The (001) surface plane of ZrTaSi (I4/mmm) (thickness t = 21.9 Å) was studied in HSE06, where its DOS near E_F (about ±0.2 eV) equals 0.432 states/eV per atom.